Simulation summary

pseudomorphic V on bare MgO(100) / rev-vdW-DF2 (remark: the same calculation in r2SCAN+rVV10 missed its lab check on wetting) / energy change per atom on transferring metal from its unstrained bulk to monolayer 1 (negative when it wets): 2.38 eV / areal energy cost of depositing the first monolayer from the bulk metal (negative if favorable): 4.32 J m⁻²
pseudomorphic W on clean TiN(100) / r2SCAN+rVV10 (remark: this method missed its lab check on wetting) / energy change per atom on transferring metal from its unstrained bulk to monolayer 1 (negative when it wets): 2.20 eV / differential formation energy per atom of monolayer 2 (reference: unstrained bulk metal): -0.02 eV / differential formation energy per atom of monolayer 3 (reference: unstrained bulk metal): 0.38 eV / areal energy cost of depositing the first monolayer from the bulk metal (negative if favorable): 3.96 J m⁻² / monolayer binding energy per adatom, relative to atoms in vacuum, for the first ML (> 0 if bound): 6.15 eV
coherently strained Rh on Ag(111) / RPBE (remark: the same calculation in r2SCAN+rVV10 missed its lab check on wetting) / energy change per atom on transferring metal from its unstrained bulk to monolayer 1 (negative when it wets): 1.10 eV / differential formation energy per atom of monolayer 2 (reference: unstrained bulk metal): 0.11 eV / differential formation energy per atom of monolayer 3 (reference: unstrained bulk metal): 0.22 eV / areal energy cost of depositing the first monolayer from the bulk metal (negative if favorable): 2.29 J m⁻² / monolayer binding energy per adatom, relative to atoms in vacuum, for the first ML (> 0 if bound): 3.89 eV / subsurface burial energy of the first monolayer, per atom (negative if burial is favored): -0.42 eV
coherently strained Au on Rh(111) / r2SCAN+rVV10 (remark: this method missed its lab check on wetting; the slab's magnetism may be an artefact) / energy change per atom on transferring metal from its unstrained bulk to monolayer 1 (negative when it wets): -0.29 eV / differential formation energy per atom of monolayer 2 (reference: unstrained bulk metal): 0.08 eV / differential formation energy per atom of monolayer 3 (reference: unstrained bulk metal): 0.16 eV / areal energy cost of depositing the first monolayer from the bulk metal (negative if favorable): -0.74 J m⁻² / monolayer binding energy per adatom, relative to atoms in vacuum, for the first ML (> 0 if bound): 4.11 eV / subsurface burial energy of the first monolayer, per atom (negative if burial is favored): 0.85 eV
pseudomorphic Ni on graphene / rev-vdW-DF2 (remark: the same calculation in r2SCAN+rVV10 missed its lab check on wetting) / energy change per atom on transferring metal from its unstrained bulk to monolayer 1 (negative when it wets): 1.31 eV / differential formation energy per atom of monolayer 2 (reference: unstrained bulk metal): 0.01 eV / differential formation energy per atom of monolayer 3 (reference: unstrained bulk metal): 0.03 eV / areal energy cost of depositing the first monolayer from the bulk metal (negative if favorable): 4.00 J m⁻²
pseudomorphic Zr on clean TiC(100) / PBEsol (remark: the same calculation in r2SCAN+rVV10 missed its lab check on wetting) / energy change per atom on transferring metal from its unstrained bulk to monolayer 1 (negative when it wets): -0.16 eV / differential formation energy per atom of monolayer 2 (reference: unstrained bulk metal): -0.07 eV / differential formation energy per atom of monolayer 3 (reference: unstrained bulk metal): 0.04 eV / areal energy cost of depositing the first monolayer from the bulk metal (negative if favorable): -0.27 J m⁻² / monolayer binding energy per adatom, relative to atoms in vacuum, for the first ML (> 0 if bound): 6.94 eV
Co grown pseudomorphically on clean θ-TaN(0001) with Ta termination / rev-vdW-DF2 (remark: the same calculation in r2SCAN+rVV10 missed its lab check on wetting) / energy change per atom on transferring metal from its unstrained bulk to monolayer 1 (negative when it wets): -0.09 eV / differential formation energy per atom of monolayer 2 (reference: unstrained bulk metal): 0.55 eV / differential formation energy per atom of monolayer 3 (reference: unstrained bulk metal): 0.44 eV / areal energy cost of depositing the first monolayer from the bulk metal (negative if favorable): -0.19 J m⁻² / monolayer binding energy per adatom, relative to atoms in vacuum, for the first ML (> 0 if bound): 5.26 eV
coherently strained Ni on Pt(100) / PBEsol (remark: the same calculation in r2SCAN+rVV10 missed its lab check on wetting) / energy change per atom on transferring metal from its unstrained bulk to monolayer 1 (negative when it wets): 0.08 eV / differential formation energy per atom of monolayer 2 (reference: unstrained bulk metal): 0.16 eV / differential formation energy per atom of monolayer 3 (reference: unstrained bulk metal): 0.12 eV / areal energy cost of depositing the first monolayer from the bulk metal (negative if favorable): 0.17 J m⁻² / monolayer binding energy per adatom, relative to atoms in vacuum, for the first ML (> 0 if bound): 5.38 eV / subsurface burial energy of the first monolayer, per atom (negative if burial is favored): -0.33 eV
coherently strained Ru on Co(0001) / PBEsol (remark: the same calculation in r2SCAN+rVV10 missed its lab check on wetting) / energy change per atom on transferring metal from its unstrained bulk to monolayer 1 (negative when it wets): 0.62 eV / differential formation energy per atom of monolayer 2 (reference: unstrained bulk metal): 0.66 eV / differential formation energy per atom of monolayer 3 (reference: unstrained bulk metal): 0.67 eV / areal energy cost of depositing the first monolayer from the bulk metal (negative if favorable): 1.91 J m⁻² / monolayer binding energy per adatom, relative to atoms in vacuum, for the first ML (> 0 if bound): 7.14 eV / subsurface burial energy of the first monolayer, per atom (negative if burial is favored): 0.14 eV
pseudomorphic Mo on monolayer WSe2 / PBEsol (remark: the same calculation in r2SCAN+rVV10 missed its lab check on wetting) / energy change per atom on transferring metal from its unstrained bulk to monolayer 1 (negative when it wets): 3.56 eV / differential formation energy per atom of monolayer 2 (reference: unstrained bulk metal): -0.67 eV / differential formation energy per atom of monolayer 3 (reference: unstrained bulk metal): 1.27 eV / areal energy cost of depositing the first monolayer from the bulk metal (negative if favorable): 6.15 J m⁻² / monolayer binding energy per adatom, relative to atoms in vacuum, for the first ML (> 0 if bound): 3.56 eV
pseudomorphic Zr on clean ZrN(100) / rev-vdW-DF2 (remark: the same calculation in r2SCAN+rVV10 missed its lab check on wetting) / energy change per atom on transferring metal from its unstrained bulk to monolayer 1 (negative when it wets): 0.01 eV / differential formation energy per atom of monolayer 2 (reference: unstrained bulk metal): -0.04 eV / differential formation energy per atom of monolayer 3 (reference: unstrained bulk metal): 0.00 eV / areal energy cost of depositing the first monolayer from the bulk metal (negative if favorable): 0.01 J m⁻² / monolayer binding energy per adatom, relative to atoms in vacuum, for the first ML (> 0 if bound): 6.34 eV
pseudomorphic Ir on Rh(100) / PBEsol (remark: the same calculation in r2SCAN+rVV10 missed its lab check on wetting) / energy change per atom on transferring metal from its unstrained bulk to monolayer 1 (negative when it wets): 0.21 eV / differential formation energy per atom of monolayer 2 (reference: unstrained bulk metal): -0.01 eV / differential formation energy per atom of monolayer 3 (reference: unstrained bulk metal): 0.02 eV / areal energy cost of depositing the first monolayer from the bulk metal (negative if favorable): 0.48 J m⁻² / monolayer binding energy per adatom, relative to atoms in vacuum, for the first ML (> 0 if bound): 8.16 eV / subsurface burial energy of the first monolayer, per atom (negative if burial is favored): -0.29 eV
pseudomorphic Co on Pd(100) / rev-vdW-DF2 (remark: the same calculation in r2SCAN+rVV10 missed its lab check on wetting) / energy change per atom on transferring metal from its unstrained bulk to monolayer 1 (negative when it wets): 0.54 eV / differential formation energy per atom of monolayer 2 (reference: unstrained bulk metal): -0.04 eV / differential formation energy per atom of monolayer 3 (reference: unstrained bulk metal): 0.20 eV / areal energy cost of depositing the first monolayer from the bulk metal (negative if favorable): 1.12 J m⁻² / monolayer binding energy per adatom, relative to atoms in vacuum, for the first ML (> 0 if bound): 4.63 eV / subsurface burial energy of the first monolayer, per atom (negative if burial is favored): -0.60 eV
pseudomorphic Zn on Au(110) / rev-vdW-DF2 (remark: the same calculation in r2SCAN+rVV10 missed its lab check on wetting; includes a change of the substrate itself; a form with a torn or sheared substrate is lower) / energy change per atom on transferring metal from its unstrained bulk to monolayer 1 (negative when it wets): -0.55 eV / areal energy cost of depositing the first monolayer from the bulk metal (negative if favorable): -0.72 J m⁻² / monolayer binding energy per adatom, relative to atoms in vacuum, for the first ML (> 0 if bound): 1.65 eV / subsurface burial energy of the first monolayer, per atom (negative if burial is favored): 0.03 eV
coherently strained Pt on Zn(0001) / r2SCAN+rVV10 (remark: this method missed its lab check on wetting) / energy change per atom on transferring metal from its unstrained bulk to monolayer 1 (negative when it wets): 0.07 eV / differential formation energy per atom of monolayer 2 (reference: unstrained bulk metal): 0.32 eV / differential formation energy per atom of monolayer 3 (reference: unstrained bulk metal): 0.10 eV / areal energy cost of depositing the first monolayer from the bulk metal (negative if favorable): 0.19 J m⁻² / monolayer binding energy per adatom, relative to atoms in vacuum, for the first ML (> 0 if bound): 6.04 eV / subsurface burial energy of the first monolayer, per atom (negative if burial is favored): -0.41 eV
pseudomorphic Fe on V(100) / RPBE (remark: the same calculation in r2SCAN+rVV10 missed its lab check on wetting; the slab's magnetism may be an artefact) / energy change per atom on transferring metal from its unstrained bulk to monolayer 1 (negative when it wets): -0.17 eV / differential formation energy per atom of monolayer 2 (reference: unstrained bulk metal): -0.09 eV / differential formation energy per atom of monolayer 3 (reference: unstrained bulk metal): -0.01 eV / areal energy cost of depositing the first monolayer from the bulk metal (negative if favorable): -0.29 J m⁻² / monolayer binding energy per adatom, relative to atoms in vacuum, for the first ML (> 0 if bound): 4.44 eV / subsurface burial energy of the first monolayer, per atom (negative if burial is favored): -0.01 eV